{"formula": "trigonal ordered Cd0.5Hg0.5Te", "sg": "P3m1", "case": "uniaxial [11-20] strain of +1%", "xc": "DFT (PBE)", "strain energy [meV atom⁻¹]": 0.348, "uniaxial normal stress (compression negative) [GPa]": 0.315}
{"formula": "monoclinic AlIn2ScO6", "sg": "Cm", "case": "-1% (010) biaxial strain", "xc": "DFT-LDA", "strain energy [meV atom⁻¹]": 2.447, "mean biaxial stress (tension positive) [GPa]": -3.476}
{"formula": "monoclinic ordered In0.4Ga0.2Al0.4Sb", "sg": "Cm", "case": "-1.5% (001) biaxial strain", "xc": "vdW-DF2", "strain energy [meV atom⁻¹]": 3.301, "mean biaxial stress (tension positive) [GPa]": -0.994}
{"formula": "Cs2Sn2Br3I3", "sg": "Pmmm", "case": "-0.75% biaxial strain in the (001) plane", "xc": "DFT (PBE)", "remark": "doubtful", "strain energy [meV atom⁻¹]": 0.781}
{"formula": "tetragonal ordered Ba2Zr0.5Ti0.5SnO6", "sg": "I4/mmm", "case": "-1% (100) biaxial strain", "xc": "PET-OMAD-S+D3(BJ) (machine-learned potential)", "strain energy [meV atom⁻¹]": 2.852, "mean biaxial stress (tension positive) [GPa]": -3.444}
{"formula": "orthorhombic PbCs2O3", "sg": "Cmc21", "case": "+2% strain along [001], no Poisson relaxation", "xc": "PET-MAD-S 1.6 (machine-learned potential)", "strain energy [meV atom⁻¹]": 2.575, "uniaxial normal stress (compression negative) [GPa]": 1.813}
{"formula": "wurtzite aluminum nitride", "case": "uniaxial [11-20] strain of +3%", "xc": "MEAM (force field)", "strain energy [meV atom⁻¹]": 3.194, "uniaxial normal stress (compression negative) [GPa]": 2.713}
{"formula": "Al4SnO8", "sg": "C2/m", "case": "+1.5% biaxial strain in the (001) plane", "xc": "SevenNet-0 (machine-learned potential)", "strain energy [meV atom⁻¹]": 4.888, "mean biaxial stress (tension positive) [GPa]": 4.745}
{"formula": "ThCr2Si2-type Ni2BaAs2", "case": "+2.25% (001) biaxial strain", "xc": "DFT (PBE)", "remark": "doubtful: it includes the strain energy of another functional's geometry", "strain energy [meV atom⁻¹]": -3.005}
{"formula": "SnGe3Te4", "sg": "C2/m", "case": "+1.6% uniaxial strain along [001], other dimensions held", "xc": "DFT (PBEsol)", "strain energy [meV atom⁻¹]": 2.033, "uniaxial normal stress (compression negative) [GPa]": 1.526}
{"formula": "hexagonal ordered W0.5Mo0.5SeTe", "sg": "P-6m2", "case": "-2.4% (0001) biaxial strain", "xc": "rev-vdW-DF2", "remark": "doubtful", "strain energy [meV atom⁻¹]": 16.17}
{"formula": "Ga2Al2BP5", "sg": "R3m", "case": "-4.5% uniaxial strain along [11-20], other dimensions held", "xc": "GFN1-xTB (tight binding)", "strain energy [meV atom⁻¹]": 18.30, "uniaxial normal stress (compression negative) [GPa]": -6.882}
{"formula": "orthorhombic SnAg3", "case": "(010) biaxial strain, ε∥ = +4.5%, ε⊥ = 0", "xc": "DFT (PBEsol)", "remark": "doubtful", "strain energy [meV atom⁻¹]": 43.60}
{"formula": "Ti2SiN", "sg": "R-3m", "case": "+1.5% biaxial strain in the (11-20) plane", "xc": "PET-OMat-S (machine-learned potential)", "strain energy [meV atom⁻¹]": 4.302, "mean biaxial stress (tension positive) [GPa]": 3.648}
{"formula": "tetragonal ordered Sn0.75Si0.25", "sg": "P-4m2", "case": "-1.5% (100) biaxial strain", "xc": "PET-OMAD-S (machine-learned potential)", "strain energy [meV atom⁻¹]": 3.627, "mean biaxial stress (tension positive) [GPa]": -1.260}
{"formula": "LiScS2", "sg": "R-3m", "case": "-3% biaxial strain in the (0001) plane, other dimensions held", "xc": "PBE+D3(BJ)-ATM", "strain energy [meV atom⁻¹]": 18.18, "mean biaxial stress (tension positive) [GPa]": -6.034}